rev-vdW-DF2//r²SCAN+rVV10 predicts that the reaction O-H* + SiH3(nBu) → O-SiH2(nBu)* + H2 (SiH3(nBu) = butylsilane) on non-crystalline HfO2 with 6.7 surface OH groups per square nanometer (1.19 nm² cell) (remark: r2SCAN+rVV10 missed its lab check on barriers; a lower path may exist; one patch of a glass that a learned potential made) has a transition-state energy relative to the adsorbed state of 1.23 eV and an energy of the transition state with respect to the separated reactants of 0.53 eV. transition-state theory on rev-vdW-DF2//r²SCAN+rVV10 gives the reaction MoO2(acac)2 → MoO(acac)2* + O* (MoO2(acac)2 = bis(acetylacetonato)dioxomolybdenum) at a full inhibitor layer of acetic acid (bound by AcOH → C2H3O2* + ½ H2; 7.4 per nm²), less one molecule per cell, on clean W(110) (1.48 nm² cell, gas at 10 Pa) (remark: not checked against measurements; from a constrained structure, not a true saddle; its electronic state is in doubt; the inhibitors move aside, over an unknown barrier; with estimated vibrations) an Arrhenius parameter Ea for the rate constant from the adsorbed state at 250 °C of 1.67 eV, a decadic logarithm of the rate coefficient in s⁻¹ for reaction out of the adsorbed state at 250 °C of -7.0, a log10(k_−1/s⁻¹) for the reverse step at 250 °C of -5.6 and a log10 of the forward turnover frequency in s⁻¹ at 250 °C, neglecting the reverse reaction of -16.5. transition-state theory on HSE06-D3(BJ)//r²SCAN+rVV10 predicts that MoCl5 adsorbed on a full inhibitor layer of octylphosphonic acid (bound by OctPO3H2 → OctPO3H2*; 4.5 per nm²) on non-crystalline Al2O3 with 7.2 surface OH groups per square nanometer (1.11 nm² cell) (remark: not checked against measurements; one patch of a glass that a learned potential made; the reference layer relaxed to a lower form; the slab has a lower form; with estimated vibrations) has a decadic logarithm of the molecular desorption rate constant in s⁻¹ at 250 °C of 13.0. r²SCAN+rVV10 gives the reaction O-H* + Mo(NtBu)2(NMe2)2 → O-Mo(NtBu)2(NMe2)* + HNMe2 (Mo(NtBu)2(NMe2)2 = bis(tert-butylimido)bis(dimethylamido)molybdenum) on OH-terminated wz-CoO(0001), 5.7 bridge-bonded OH per nm², a model for cobalt's native oxide (1.40 nm² cell) a Bader charge on the reacting O atom in the transition state of -1.27 e, a Bader charge on the reacting H atom in the transition state of 0.57 e, a Bader charge on the reacting Mo atom in the transition state of 2.31 e and a Bader charge on the reacting N atom in the transition state of -1.17 e. r²SCAN+rVV10 gives Mo(CO)6 adsorbed on half-monolayer Cl adsorbed in the fourfold hollows of Cu(100) (c(2×2) overlayer) (1.01 nm² cell) a shortest O–Cl distance between the molecule and the surface (O in the molecule, Cl in the surface) of 3.24 Å and a total Bader charge of the adsorbed molecule of -0.02 e. r²SCAN+rVV10 gives the reaction Mo(PhEt)(PhEt·H)* + H2 → MoH(PhEt)(PhEt·H)* + H* (with that H on an atom that held the fragment) on β-Si3N4(0001) with 6.0 OH and 6.0 NH per nm², carrying the product of O-H* + Mo(PhEt)2 → O-Mo(PhEt)(PhEt·H)* (1.50 nm² cell) (remark: not checked against measurements; a product has no bond to the surface, and might desorb; other bonds change too; the reference surface relaxed to a lower form; the slab has a lower form; the surface rearranged as it relaxed) a reaction energy with the products still adsorbed, referenced to the separated reactants of -0.55 eV. transition-state theory on optB88-vdW//r²SCAN+rVV10 predicts that the reaction Rh(acac)3 → C15H20O6Rh* + H* (by C-H scission; Rh(acac)3 = tris(acetylacetonato)rhodium) at a full inhibitor layer of (dimethylamino)trimethylsilane (bound by SiMe3(NMe2) → SiC5H14N* + ½ H2; 1.9 per nm²), less one molecule per cell, on clean Ru(0001) (1.57 nm² cell, gas at 10 Pa) (remark: not checked against measurements; a higher saddle may lie on the way; an unconfirmed saddle; with estimated vibrations) has an Arrhenius parameter Ea for the rate constant from the adsorbed state at 250 °C of 0.27 eV, a decadic logarithm of the rate coefficient in s⁻¹ for reaction out of the adsorbed state at 250 °C of 10.5, a log10(k_−1/s⁻¹) for the reverse step at 250 °C of 6.4 and a decadic logarithm of the reaction probability per incident molecule at 250 °C of 0.0. rev-vdW-DF2//r²SCAN+rVV10 predicts that the reaction O-[C3H9Si]* + Cu(dmap)2 → O-Cu(dmap)* + [C3H9Si]dmap (Cu(dmap)2 = bis(1-dimethylamino-2-propoxo)copper) at a full inhibitor layer of (dimethylamino)trimethylsilane (bound by SiMe3(NMe2) + H* → SiC3H9* + C2H7N; 2.8 per nm²) on non-crystalline SiO2 with 4.1 surface OH groups per square nanometer (1.45 nm² cell) (remark: not checked against measurements; one patch of a glass that a learned potential made; the slab has a lower form) has a reaction energy with the products still adsorbed, referenced to the separated reactants of 0.11 eV and an energy of the separated products relative to the separated reactants of 0.15 eV. transition-state theory on optB88-vdW//r²SCAN+rVV10 gives the reaction [C4H9S]* + TiBr4 → Br* + [C4H9S]TiBr3 at a full inhibitor layer of butanethiol (bound by BuSH → C4H9S* + ½ H2; 5.6 per nm²) on TiN (100), bare (1.78 nm² cell, gas at 10 Pa) (remark: not checked against measurements; a higher saddle may lie on the way; from a constrained structure, not a true saddle; the reference layer relaxed to a lower form; the top may be a constrained point on the way into the layer; with estimated vibrations) an Arrhenius parameter Ea for the rate constant from the adsorbed state at 400 °C of 2.99 eV, a decadic logarithm of the rate coefficient in s⁻¹ for reaction out of the adsorbed state at 400 °C of -10.3 and a decadic logarithm of the reaction probability per incident molecule at 400 °C of -24.3. transition-state theory on rev-vdW-DF2//r²SCAN+rVV10 gives MoO2Cl2 adsorbed on a full inhibitor layer of (dimethylamino)trimethylsilane (bound by SiMe3(NMe2) + H* → SiC3H9* + C2H7N; 3.3 per nm²), less one molecule per cell, on Si0.5Ge0.5(100):OH,H with OH on Si and H on Ge in each dimer, alternating sides along the row (1.22 nm² cell, gas at 10 Pa) (remark: not checked against measurements; one random arrangement of the alloy; with estimated vibrations) a log10 of the equilibrium fractional coverage by the intact molecule at 400 °C, ignoring reactions of -8.9. transition-state theory on optB88-vdW//r²SCAN+rVV10 gives the reaction [C2H5O]* + HfCl4 → Cl* + [C2H5O]HfCl3 at a full inhibitor layer of ethanol (bound by EtOH + OH* → C2H5O* + H2O; 3.4 per nm²), less one molecule per cell, on native oxide of molybdenum, modeled as amorphous MoO3 with 4.1 OH per nm² (1.46 nm² cell, gas at 10 Pa) (remark: not checked against measurements; in the adsorbed product the ligand only bridges to the surface; no saddle was found; one patch of a glass that a learned potential made; other bonds change too; the product can fall back, so it assumes a further step that takes 1 s; the products lie above the transition state; with estimated vibrations) a log10 of the net rate per site in s⁻¹ at 150 °C, ignoring competing reactions of 0.4, a log10 of the net rate per site in s⁻¹ at 250 °C, ignoring competing reactions of 2.4 and a log10 of the net rate per site in s⁻¹ at 350 °C, ignoring competing reactions of 3.9. transition-state theory on r²SCAN+rVV10 predicts that the reaction MoCl5 → MoCl4* + Cl* at a full inhibitor layer of (dimethylamino)trimethylsilane (bound by SiMe3(NMe2) → SiC3H9* + C2H6N*; 1.1 per nm²) on molybdenum (110) surface with an ordered (2×1) oxygen adlayer in three-fold hollows at half-monolayer coverage (1.82 nm² cell, gas at 10 Pa) (remark: not checked against measurements; an upper limit; other bonds change too; the inhibitors move aside, over an unknown barrier; with estimated vibrations) has a log10 of the net rate per site in s⁻¹ at 250 °C, ignoring competing reactions of 4.1, a log10 of the net rate per site in s⁻¹ at 400 °C, ignoring competing reactions of 4.1 and a log10 of the net rate per site in s⁻¹ at 550 °C, ignoring competing reactions of 4.0. r²SCAN+rVV10 predicts that the reaction Ru(EtCp)2 → C14H17Ru* + H* (by C-H scission; Ru(EtCp)2 = bis(ethylcyclopentadienyl)ruthenium) at a full inhibitor layer of (dimethylamino)trimethylsilane (bound by SiMe3(NMe2) → SiC5H14N* + ½ H2; 1.9 per nm²) on clean Ir(111) (1.59 nm² cell) has a Bader charge on the reacting Ir atom in the transition state of 0.03 e, a Bader charge on the reacting C atom in the transition state of -0.10 e and a Bader charge on the reacting H atom in the transition state of 0.06 e. transition-state theory on rev-vdW-DF2//r²SCAN+rVV10 gives the reaction Ru(EtCp)2 → C14H17Ru* + H* (by C-H scission; Ru(EtCp)2 = bis(ethylcyclopentadienyl)ruthenium) on Co(0001) surface with a full monolayer of hydrogen adsorbed at fcc sites (0.84 nm² cell, gas at 10 Pa) (remark: this method missed its lab check on sticking probabilities; another reaction may be faster; crowded by its periodic images) an Arrhenius parameter Ea for the rate constant from the adsorbed state at 250 °C of 1.91 eV, a decadic logarithm of the rate coefficient in s⁻¹ for reaction out of the adsorbed state at 250 °C of -5.8, a log10(k_−1/s⁻¹) for the reverse step at 250 °C of 12.9 and a decadic logarithm of the reaction probability per incident molecule at 250 °C of -15.4. optB88-vdW//r²SCAN+rVV10 predicts that the reaction HfCpCl3 → Hf(C5H5)Cl2* + Cl* (HfCpCl3 = trichloro(cyclopentadienyl)hafnium) on distorted bare cubic TaN(100) surface (1.54 nm² cell) (remark: r2SCAN+rVV10 missed its lab check on barriers; a structure isn't fully relaxed; its electronic state is in doubt; the ideal slab's distortion is peculiar to this cell) has a transition-state energy relative to the adsorbed state of 0.95 eV and an energy of the transition state with respect to the separated reactants of -2.37 eV. transition-state theory on optB88-vdW//r²SCAN+rVV10 gives the reaction O-H* + HfCl4 → O-HfCl3* + HCl at a full inhibitor layer of butanethiol (bound by BuSH + OH* → C4H9S* + H2O; 5.5 per nm²), less one molecule per cell, on hydroxylated (0001) face of hexagonal wurtzite ZnO with OH in bridging positions at 5.6 groups per nm² (1.44 nm² cell, gas at 10 Pa) (remark: not checked against measurements; from a constrained structure, not a true saddle; the polar slab has an unscreened field; the top may be a constrained point on the way into the layer; with estimated vibrations) a decadic logarithm of the rate coefficient in s⁻¹ for reaction out of the adsorbed state at 250 °C of 7.6 and a decadic logarithm of the reaction probability per incident molecule at 250 °C of -4.6.